Calculated properties

formula	symmetry	case	theory	rough share of the projected density of states at the Fermi level (on Ni) [%]	rough share of the projected density of states at the Fermi level (on Al) [%]	rough share of the projected density of states at the Fermi level (on Hf) [%]
cubic AlNi	Pm-3m	randomly placed Hf atoms on Al sites, c = 2.8/100 per lattice site, or 6% relative to Al sites only	r2SCAN on PBEsol geometries	88	8	4